[ωB97M-V//ωB97X-D3(BJ)] gaseous GeH(OMe), name: hydrido(methoxo)germanium: Ge 4p AO contribution to the excess-electron MO (optimized anion) = 91 %, O 2p AO contribution to the excess-electron MO (optimized anion) = 6 %, RMS orbital radius of the additional electron in the relaxed negative ion = 2.1 Å
[ωB97M-V//ωB97X-D3(BJ)] gaseous Ge(OH)2, name: dihydroxogermanium: Ge 4p AO contribution to the excess-electron MO (optimized anion) = 87 %, O 2p AO contribution to the excess-electron MO (optimized anion) = 8 %, RMS orbital radius of the additional electron in the relaxed negative ion = 2.2 Å